First-principles data

Crystal	Symmetry	System	Theory	Result
CuAgZnBr4	P1	P1 order with 67% unlike pairs	GFN1-xTB (tight binding)	average electron effective mass 0.69 m_e
tetragonal Nb₈Re	#139	-	PET-OMat-S (machine-learned potential)	shear modulus (VRH average) 26.66 GPa; Young's modulus (Voigt–Reuss–Hill average) 76.34 GPa; second-order elastic constant C11 258.1 GPa; second-order elastic constant C12 146.3 GPa; second-order elastic constant C13 148.6 GPa; second-order elastic constant C33 270.8 GPa
half-Heusler NdNiBi	-	-	PBEsol	mass per unit volume 9.948 g/cm3; average nearest-neighbour interatomic distance 2.816 Å; lattice parameter a 6.503 Å; average Nd-site bond length (4 nearest neighbors) 2.816 Å
rhombohedral Al₆N₅As	#146	-	r2SCAN	calculated smallest direct gap 2.748 eV